Calculated properties

Compound & Symmetry & Case & Theory & Remark & Substitution energy [eV] \\
\hline
Sr4Pt3P & Pmm2 & Na substituting for Sr (next to 4 P and 3 Pt), 1 in 16 & DFT-HSE06 & doubtful: it includes the strain energy of another functional's geometry & 1.0 \\
LiH$_{2}$AsOF$_{6}$ & Imma & Ag$_{Li}$ center, site fraction 1/4 & DFT-PBEsol & - & 4.3 \\
Nb$_{5}$S$_{4}$ & I4/m & Cl$_{S}$ center, site fraction 1/12 & rMS-RPBEl & doubtful: it includes the strain energy of another functional's geometry & 1.7 \\
Zn$_{2}$TiO$_{4}$ & P4$_{3}$22 & Cu$_{Zn}$ center (6-fold site), site fraction 1/8 & DFT-r2SCAN & - & 2.0 \\
Ba$_{4}$SrInAl$_{5}$ & P$\bar{6}$m2 & La$_{Ba}$ center (14-fold site), site fraction 1/12 & vdW-DF3-opt2 & doubtful: it includes the strain energy of another functional's geometry & -0.4 \\
LiInSi$_{2}$O$_{6}$ pyroxene & - & Al$_{Si}$ center, site fraction 1/8 & PET-OMat-S (machine-learned potential) & - & 1.6 \\
La$_{2}$Pd$_{3}$TiGe$_{4}$ & C222 & Pt$_{Pd}$ center (5-fold site), site fraction 1/9 & DFT-PBEsol & - & -0.3 \\
CaMg$_{6}$Y & P4/mmm & Zn$_{Mg}$ center (site 1 of 2), site fraction 1/24 & DFT-PBEsol & - & 0.0 \\
Ga$_{6}$PAs$_{4}$Sb & Pmm2 & Te$_{As}$ center (site 3 of 4), site fraction 1/8 & DFT-HSE06 & doubtful: it includes the strain energy of another functional's geometry & 1.3 \\
Sc$_{5}$Ir$_{6}$Sn & C2/m & Ti$_{Sc}$ center (site 2 of 3), site fraction 1/10 & r2SCAN+SOC & - & 0.4 \\
MgCu2SiSe4 & Pmn21 & Be substituting for Cu, 1 in 8 & mBEEF & doubtful: it includes the strain energy of another functional's geometry & 1.0 \\
CdSe & Pmmn & As$_{Se}$ center (site 1 of 2), site fraction 1/12 & DFT-PBEsol & - & 1.9 \\